DFT results

We ran hybrid DFT (HSE06) on Sr2CaAg (P4mm) (remark: doubtful) and found that its Fermi velocity averaged over the Fermi surface is 2.953 10⁵ m/s.
We ran DFT-PBEsol on Na2SrS2 (P-3m1) and found that its atomic volume is 24.2 A^3/atom.
When Mn2OsSi (Pmmm) is calculated with DFT-PBEsol (remark: doubtful), the magnetic moment per atom is 0.50 μ_B/atom.
When YRhAuCu (Pmmm) (at the lattice parameters of YRhAuAg) is calculated with DFT (r2SCAN), the mean nearest-neighbour distance is 2.865 Å and the avg. NN distance at the Cu site (12 neighbors) is 2.955 Å.
When SiGe3O8 (P2/m) is calculated with TPSSh, the calculated energy band gap is 3.68 eV.
When ZrTe2 (C2/m) is calculated with DFT-PBEsol, the ΘD (elastic) is 220.3 K.
When Y2Sc2GaN5 (Immm) (on the lattice of Y2Sc2InN5) is calculated with DFT-PBEsol, the calculated energy band gap is 0.43 eV.
When FePTe (P21/c) is calculated with hybrid DFT (HSE06), the calculated energy band gap is 1.89 eV.